## NiInF4 (Amm2)
r2SCAN+U results
mass density: 4.72 g/cm3
E_compound − E_competing phases: 163 meV/atom

## Sr2FeAlO6 (Fm-3m)
r2SCAN+U results
largest atom-resolved magnetic moment: 2.70 μB
μ_0M_s: 0.00 T
spin polarization ratio at the Fermi energy (absolute value): 0.0 %
energy advantage of parallel spin alignment over the best alternative arrangement: -5 meV per magnetic atom